The reaction Cl* + H* → HCl(g) (recombinative desorption) with one atom from each of two neighbouring top atoms that aren't dimerised (GeH-Cl and GeH-H) on otherwise H-covered Si(001)-2×1, with its top two layers of Ge (2.36 nm² cell) was studied in HSE06-D3(BJ)//r2SCAN+rVV10 (remark: not checked against measurements), where its E_rxn to fully separated products equals 0.52 eV.
Within rev-vdW-DF2//r2SCAN+rVV10, the reaction MoF6 → MoF5* + F* at a full inhibitor layer of aniline (bound by aniline → C6H6N* + ½ H2; 2.0 per nm²) on pristine W(110) (1.48 nm² cell) (remark: not checked against measurements; other bonds change too) is found to have a ΔE, separated reactants → adsorbed products of -4.31 eV.
The ligand transfer F* + AlCl(CH3)2 → CH3* + AlFCl(CH3), which hands CH3 to the added Al atom (originally bonded to 5 F; already with 2 CH3 in place of as many F) on α-AlF3(01-12) with one added AlF3 unit (1.92 nm² cell) was studied in rev-vdW-DF2//r2SCAN+rVV10 (remark: not checked against measurements; other bonds change too), where its overall reaction energy, separated reactants to separated products equals 0.10 eV, its reaction energy from the separated reactants to the adsorbed products, before desorption equals -1.45 eV and its desorption energy of the product molecule equals 1.55 eV.
Within rev-vdW-DF2, the reaction CH3CNHCH3* → CH3CNHCH2* + H* on Ir(111) (remark: not checked against measurements) is found to have an energy change of the surface reaction, each species adsorbed on its own of -0.11 eV.
Within rev-vdW-DF2//r2SCAN+rVV10, the reaction H* + H* → H2(g) (recombinative desorption) at two neighbouring atoms of a step's edge (Si-H and Si-H) on H-terminated Si(001)-(2×1) with nonrebonded SB steps (4.73 nm² cell) (remark: not checked against measurements) is found to have an E_rxn to fully separated products of 2.25 eV.
the decomposition of surface-bound CH3NC(CH3)N to surface-bound CH3C(N)NCH2 and hydrogen adatom on Cu(111) was studied in optB88-vdW//rev-vdW-DF2 (remark: not checked against measurements), where its energy change of the surface reaction, each species adsorbed on its own equals 0.82 eV.
The reaction MoO2Cl2 → MoOCl2* + O* at a full inhibitor layer of butanal (bound by butanal → C4H7O* + ½ H2; 5.9 per nm²), less one molecule per cell, on pristine Mo(110) (1.54 nm² cell) was studied in rev-vdW-DF2//r2SCAN+rVV10 (remark: not checked against measurements; the inhibitors move aside, over an unknown barrier), where its ΔE, separated reactants → adsorbed products equals -2.77 eV.
I transfer from adsorbed SiClI2 to the Si/Ti-terminated C54-TiSi2(131) surface (unit cell with a < b < c) to give SiClI* and I* was studied in r2SCAN+rVV10//rev-vdW-DF2 (remark: not checked against measurements), where its energy change of the surface reaction, each species adsorbed on its own equals -1.33 eV.
the dissociation step *CH3OH → *CH3 + *OH on the (111) facet of Ni was studied in optB88-vdW//rev-vdW-DF2 (remark: not checked against measurements), where its energy change of the surface reaction, each species adsorbed on its own equals -0.60 eV.
Ti(NH3)F3* → TiF3* + NH3* on N/Ti-terminated TiN(100) was studied in r2SCAN+rVV10//rev-vdW-DF2 (remark: this method puts whole depositions too far uphill), where its energy change of the surface reaction, each species adsorbed on its own equals 0.40 eV.
Within optB88-vdW//r2SCAN+rVV10, the reaction [C11H19O2]* + Mo(CO)6 → [C11H19O2]Mo(CO)5* + CO at a full inhibitor layer of 2,2,6,6-tetramethyl-3,5-heptanedione (enol) (bound by Hthd + OH* → C11H19O2* + H2O; 1.4 per nm²), less one molecule per cell, on amorphous SiO2 with 4.1 OH per nm² (1.45 nm² cell) (remark: not checked against measurements; one patch of a glass that a learned potential made; other bonds change too; the slab has a lower form) is found to have a ΔE, separated reactants → adsorbed products of 0.80 eV and an overall reaction energy, separated reactants to separated products of 1.14 eV.
Within optB88-vdW//rev-vdW-DF2, the reaction HCOOH* → HCO* + OH* on Ru(0001) precovered with 1.3 (EtCp) per nm² (1.59 nm² cell) (remark: not checked against measurements; an adsorbed state may be short-lived) is found to have an energy change of the surface reaction, each species adsorbed on its own of -0.62 eV.
Within r2SCAN+rVV10, the reaction O-H* + Hf(MeCp)2Me(OMe) → O-Hf(MeCp)2Me* + MeOH (Hf(MeCp)2Me(OMe) = methoxo(methyl)bis(methylcyclopentadienyl)hafnium) at a full inhibitor layer of (dimethylamino)trimethylsilane (bound by SiMe3(NMe2) + H* → SiC3H9* + C2H7N; 2.5 per nm²) on OH-terminated amorphous HfO2 (6.7 OH nm⁻²) (1.19 nm² cell) (remark: not checked against measurements; a surface atom is drawn up, over an unknown barrier; one patch of a glass that a learned potential made) is found to have a ΔE, separated reactants → adsorbed products of 1.37 eV and an overall reaction energy, separated reactants to separated products of 1.35 eV.
The etch step *Si + *NH2 + HF(g) → *Si-F + NH3(g) (HF turning NH2 into NH3; once the site has reacted with 2 HF) on bare β-Si3N4(0001) (1.50 nm² cell) was studied in HSE06-D3(BJ)//r2SCAN+rVV10 (remark: not checked against measurements; other bonds change too; the surface is metastable, as it has a lower form), where its overall reaction energy (isolated reactants to isolated products) equals -0.23 eV.
The reaction NH2* → NH* + H* (decomposition of an adsorbed fragment; the group's H moves to a surface N atom that is three or more bonds from its site, and its N atom bonds to a surface Al atom that is two bonds from its site) at two bonded surface atoms (Al-NH2 and N-H) on otherwise clean AlN(10-10) (1.23 nm² cell) was studied in rev-vdW-DF2//r2SCAN+rVV10 (remark: not checked against measurements; the initial surface has a lower form), where its reaction energy (negative = exothermic) equals 0.42 eV.
the reaction AlH2* → AlH* + H* on Rh(111) was studied in RPBE//rev-vdW-DF2 (remark: this method puts whole depositions too far uphill; a bond is so stretched that an adsorbate may be little more than its pieces), where its energy change of the surface reaction, each species adsorbed on its own equals -0.03 eV.